DFT results

| formula | system | method | remark | result |
|---|---|---|---|---|
| amorphous HfO2 surface bearing 6.7 OH groups per nm² | reaction O-[C3H9Si]* + ZrCp(NMe2)3 → O-Zr(C5H5)(NMe2)2* + [C3H9Si]NMe2 (ZrCp(NMe2)3 = (cyclopentadienyl)tris(dimethylamido)zirconium) at a full inhibitor layer of (dimethylamino)trimethylsilane (bound by SiMe3(NMe2) + H* → SiC3H9* + C2H7N; 2.5 per nm²), less one molecule per cell,, 1.19 nm² surface unit cell, gas-phase pressure of 10 Pa | transition-state theory on HSE06-D3(BJ)//r²SCAN+rVV10 | not checked against measurements; from a constrained structure, not a true saddle; one patch of a glass that a learned potential made; with estimated vibrations | lg(k/s⁻¹) for the reaction starting from the adsorbed state, 250 °C -8.8 |
| bare Cu(111) | reaction [C2H3O2]* + Hf(OiPr)4 → OiPr* + [C2H3O2]Hf(OiPr)3* (Hf(OiPr)4 = tetraisopropoxohafnium) at a full inhibitor layer of acetic acid (bound by AcOH → C2H3O2* + ½ H2; 6.7 per nm²), 1.48 nm² cell, gas at 10 Pa | transition-state theory on optB88-vdW//r²SCAN+rVV10 | not checked against measurements; a lower path may exist; with estimated vibrations | lg(k/s⁻¹) for the reaction starting from the adsorbed state, 250 °C -15.4 |
| pristine W(110) | reaction [C4H9S]* + Hf(OiPr)4 → OiPr* + [C4H9S]Hf(OiPr)3 (Hf(OiPr)4 = tetraisopropoxohafnium) at a full inhibitor layer of butanethiol (bound by BuSH → C4H9S* + ½ H2; 6.1 per nm²), less one molecule per cell,, 1.48 nm² surface unit cell, gas-phase pressure of 10 Pa | transition-state theory on optB88-vdW//r²SCAN+rVV10 | not checked against measurements; from a constrained structure, not a true saddle; the reference layer relaxed to a lower form; with estimated vibrations | lg(k/s⁻¹) for the reaction starting from the adsorbed state, 250 °C -52.5 |
| pristine Mo(110) | reaction Si(NCO)4 → Si(NCO)3* + NCO* at a full inhibitor layer of aniline (bound by aniline → C6H6N* + ½ H2; 2.6 per nm²), 1.54 nm² surface unit cell, gas-phase pressure of 10 Pa | transition-state theory on rev-vdW-DF2//r²SCAN+rVV10 | not checked against measurements; an unconfirmed saddle; with estimated vibrations | lg(k/s⁻¹) for the reaction starting from the adsorbed state, 250 °C -7.4 |
| 2×1-reconstructed Si(100) with both atoms of each dimer terminated by one H apiece | reaction Si-H* + MoO2(acac)2 → Si-MoO2(acac)* + Hacac (MoO2(acac)2 = bis(acetylacetonato)dioxomolybdenum), 2.36 nm² surface unit cell, gas-phase pressure of 10 Pa | transition-state theory on ωB97M-V//r²SCAN+rVV10 | r2SCAN+rVV10 missed its lab check on sticking probabilities; with estimated vibrations | lg(k/s⁻¹) for the reaction starting from the adsorbed state, 250 °C -11.0 |
| pristine Ru(0001) | reaction Hf(NMe2)4 → Hf(NMe2)3* + NMe2* (Hf(NMe2)4 = tetrakis(dimethylamido)hafnium) at a full inhibitor layer of butyltrihydroxysilane (bound by Si(nBu)(OH)3 → SiC4H11O3* + ½ H2; 5.1 per nm²), less one molecule per cell,, 1.57 nm² surface unit cell, gas-phase pressure of 10 Pa | transition-state theory on optB88-vdW//r²SCAN+rVV10 | not checked against measurements; from a constrained structure, not a true saddle; the reference layer relaxed to a lower form; with estimated vibrations | lg(k/s⁻¹) for the reaction starting from the adsorbed state, 250 °C -31.6 |
| methylated amorphous SiO2 with 2.8 × 10¹⁴ Si-CH3/cm² and 1.4 × 10¹⁴ OH/cm² (SiOCH model) | reaction [C4H9O3P]H* + Ru(EtCp)(dmpd) → [C4H9O3P]Ru(EtCp)* + Hdmpd (Ru(EtCp)(dmpd) = (2,4-dimethylpentadienyl)(ethylcyclopentadienyl)ruthenium) at a full inhibitor layer of butylphosphonic acid (bound by BuPO3H2 + OH* → PC4H10O3* + H2O; 0.7 per nm²), 1.45 nm² surface unit cell, gas-phase pressure of 10 Pa | transition-state theory on rev-vdW-DF2//r²SCAN+rVV10 | not checked against measurements; from a constrained structure, not a true saddle; one patch of a glass that a learned potential made; the slab may have a lower form; the top may be a constrained point on the way into the layer; with estimated vibrations | lg(k/s⁻¹) for the reaction starting from the adsorbed state, 250 °C -1.2; common logarithm of the rate coefficient for the reverse process (per second) at 250 °C 4.8; log10 of the reactive sticking probability at 250 °C -13.8 |
| TiN(100) (clean surface) | reaction [CH3O]* + Ru(chd)(CO)3 → [CH3O]Ru(chd)(CO)2* + CO (Ru(chd)(CO)3 = tricarbonyl(1,3-cyclohexadiene)ruthenium) at a full inhibitor layer of trimethoxy(propyl)silane (bound by Si(nPr)(OMe)3 → SiC5H13O2* + CH3O*; 1.7 per nm²), less one molecule per cell,, 1.78 nm² surface unit cell, gas-phase pressure of 10 Pa | transition-state theory on rev-vdW-DF2//r²SCAN+rVV10 | not checked against measurements; a spectator ligand has slipped on or left its metal; with estimated vibrations | lg(k/s⁻¹) for the reaction starting from the adsorbed state, 250 °C -13.9 |
| OH-terminated a-MoO3 (4.1 OH/nm²) as a model for molybdenum native oxide | reaction [C4H12NSi]* + Ru(tmm)(CO)3 → [C4H12NSi]Ru(tmm)(CO)2* + CO (Ru(tmm)(CO)3 = tricarbonyl(trimethylenemethane)ruthenium) at a full inhibitor layer of bis(dimethylamino)dimethylsilane (bound by SiMe2(NMe2)2 + H* → SiC4H12N* + C2H7N; 2.0 per nm²), less one molecule per cell,, 1.46 nm² surface unit cell, gas-phase pressure of 10 Pa | transition-state theory on HSE06-D3(BJ)//r²SCAN+rVV10 | not checked against measurements; from a constrained structure, not a true saddle; its electronic state is in doubt; one patch of a glass that a learned potential made; with estimated vibrations | lg(k/s⁻¹) for the reaction starting from the adsorbed state, 250 °C -4.1 |
| amorphous Al2O3 surface bearing 7.2 OH groups per nm² | reaction O-[C10H23Si]* + MoO2Cl2 → O-MoOCl2(O[C10H23Si])* at a full inhibitor layer of (dimethylamino)dimethyl(octyl)silane (bound by SiMe2(nOct)(NMe2) + H* → SiC10H23* + C2H7N; 2.7 per nm²), less one molecule per cell,, 1.11 nm² surface unit cell, gas-phase pressure of 10 Pa | transition-state theory on ωB97M-V//r²SCAN+rVV10 | not checked against measurements; one patch of a glass that a learned potential made; the slab has a lower form; with estimated vibrations | lg(k/s⁻¹) for the reaction starting from the adsorbed state, 400 °C 3.0 |
| hexagonal-phase La2O3(0001) hydroxylated to 10.0 OH groups/nm² | reaction O-H* + Ru(EtCp)2 → O-Ru(EtCp)* + EtCpH (Ru(EtCp)2 = bis(ethylcyclopentadienyl)ruthenium) at a full inhibitor layer of butanethiol (bound by BuSH + OH* → C4H9S* + H2O; 5.8 per nm²), 1.20 nm² surface unit cell, gas-phase pressure of 10 Pa | transition-state theory on rev-vdW-DF2//r²SCAN+rVV10 | not checked against measurements; crowded by its periodic images; from a constrained structure, not a true saddle; the slab has a lower form; the surface has many forms, and lower ones may exist; with estimated vibrations | lg(k/s⁻¹) for the reaction starting from the adsorbed state, 250 °C -108.9 |
| (0001) facet of wurtzite-type ZnO bearing 5.6 bridging hydroxyl (OH) groups per square nanometer | reaction O-H* + Hf(NMe2)4 → O-Hf(NMe2)3* + HNMe2 (Hf(NMe2)4 = tetrakis(dimethylamido)hafnium) at a full inhibitor layer of aniline (bound by aniline + OH* → C6H6N* + H2O; 4.9 per nm²), less one molecule per cell,, 1.44 nm² surface unit cell, gas-phase pressure of 10 Pa | transition-state theory on HSE06-D3(BJ)//r²SCAN+rVV10 | not checked against measurements; from a constrained structure, not a true saddle; its electronic state is in doubt; the polar slab has an unscreened field; with estimated vibrations | lg(k/s⁻¹) for the reaction starting from the adsorbed state, 250 °C -30.8 |